Calculated properties

We ran r²SCAN on orthorhombic CoHfGe (210) (Pnma, no. 62) and found that its surface energy γ is 2.0 J/m2.